Simulation summary

crystal, case, theory, remark, O vacancy's donor level below the conduction-band bottom [eV], "defect's deepest level, from the nearer band edge [eV]"
rhombohedral PrAlO3, O vacancy (V_O), "r2SCAN, against HSE06's band edges", 4f levels left out, 1.45, 1.93